* LS2 [Imm2]: Slack's formula on r2SCAN's elastic constants Slack-model lattice thermal conductivity κL at 300 K 5.3 W/(m·K)
* BaS8 [C2]: Slack's formula on r2SCAN's elastic constants Slack-model lattice thermal conductivity κL at 300 K 0.6 W/(m·K)
* CaGa2AlON3 [P6_3mc]: Slack's formula on r2SCAN's elastic constants Slack-model lattice thermal conductivity κL at 300 K 17.7 W/(m·K)